Computed values

We ran LDA on a F<sub>O</sub> center (6-fold site) in lanthanum(III) oxide (P-3m1, No. 164) (under -1% of biaxial strain in the (0001) plane, 1 in 18) (remark: doubtful: it includes the strain energy of another functional's geometry) and found that its substitution energy is 0.8 eV.
When Al1 In1 Te3(0001) surface (R-3, No. 148) (13.0 Å film) is calculated with PET-MAD-S 1.6 (machine-learned potential), the surface energy is 0.0 J/m².
We ran PW91 on an Al<sub>i</sub><sup>0</sup> center in Al4 As5 Ga1 (Imm2, No. 44) (30-atom cell, from the pure elements) (remark: doubtful: it includes the strain energy of another functional's geometry) and found that its formation energy is 3.4 eV.
When a Bi<sub>Si</sub> center (next to 4 C) in C2 Ge1 Si2 Sn1 (P3m1, No. 156) (1 in 8) is calculated with r2SCAN (remark: doubtful: it includes the strain energy of another functional's geometry), the substitution energy is 2.0 eV.
We ran rev-vdW-DF2 on Ge4 S2 Se1 Te1 (Pc, No. 7) and found that its calculated band gap is 0.5 eV.
When the (100) surface of Ti2GeSi3 (C2) (4.2 Å film) is calculated with PBE, the work function is 4.2 eV.
We ran RPBE on Bi substituting for Sb in Li2PtSb (F-43m) (1 in 8) (remark: doubtful: it includes the strain energy of another functional's geometry) and found that its substitution energy is 0.6 eV.
When a (110) surface slab of Mg1 O2 Zn1 (about 8 Å thick ({100} on the underlying cubic axes), with Ge for the outermost Zn) is calculated with PBEsol, the electron affinity is 2.4 eV.